{"compound": "gas-phase reaction Cu(OAc) → Cu + OAc", "method": "PBE0-D3(BJ)", "d_min(Cu-O) to the leaving ligand in the reactant [Å]": 2.041, "maximum Cu–O bond distance to the dissociating ligand in the undissociated reactant [Å]": 2.044, "total bond order to the leaving ligand (Wiberg-Mayer analysis)": 0.54, "Bader fragment charge of the leaving ligand before dissociation [e]": -0.68, "electronic bond dissociation energy without fragment relaxation [kJ/mol]": 333}